* Rb2NaInBr4 [P2/m]: GGA-PBEsol (remark: without LO-TO splitting) highest phonon wavenumber at q = 0 (without LO–TO splitting) 125 cm^-1
* Ge2SiSnTe8 [P-4]: PET-OMat-S (machine-learned potential) (remark: doubtful: it relaxed to a cell whose proportions differ from the given one's by over 8%) stiffness matrix element C11 14.32 GPa, stiffness matrix element C12 -4.12 GPa, stiffness matrix element C13 11.94 GPa, stiffness matrix element C33 21.56 GPa, stiffness matrix element C44 8.59 GPa
* Cu2GeTe4Zn [I-4]: r²SCAN lattice parameter along the a axis 6.022 angstrom, cell length c 11.99 angstrom, density ρ 5.921 g/cm^3, ⟨d_NN⟩ 2.580 angstrom; vs measured: Cu2GeTe4Zn (stannite, I-42m): density 6.067 g/cm³ (300 K, X-ray)
* Ag4As2Ba3P2Sr [Cm]: PET-OMat-S (machine-learned potential) polycrystalline transverse sound velocity 2.232 km/s, Debye temperature from elastic constants 246.1 K
* AgAsCu2Te4 [I-42m], ε_biax = +1.6% in the (001) plane: GGA-PBEsol V/N 27.5 Å³ per atom
* Ge2MoNb [Imm2]: GGA-PBEsol isotropic Poisson ratio (VRH) 0.324, longitudinal sound speed in the polycrystalline material 5.685 km/s, polycrystalline transverse sound velocity 2.901 km/s, Debye temperature from elastic constants 379.1 K
* CsGaSe2-mC16, cell parameters taken from CsAlSe2: r2SCAN+D3(BJ)-ATM theoretical lowest direct band-gap energy E_dir 3.083 eV
* Ba3S5Si [I4/mcm]: r²SCAN electron effective mass m* 1.27 m_0
* YNiGa [P63/mmc]: GGA-PBEsol (remark: doubtful) DOS within ~0.2 eV of E_F 0.744 states/eV per atom
* Cs2KAc3Te6 [C2/m]: r2SCAN+D3(BJ) lowest zone-center optical phonon frequency (negative if imaginary) 43.61 cm^-1, average high-frequency dielectric constant 5.101, direction-averaged n(0) 2.259
* AsBaRu [P4/nmm]: HSE stiffness matrix element C33 30.90 GPa, stiffness matrix element C44 5.09 GPa, isotropic Poisson ratio (VRH) 0.251
* CdMg2Se5Zn2 [R3m]: r²SCAN directionally averaged hole effective mass (harmonic mean) 0.475 m_0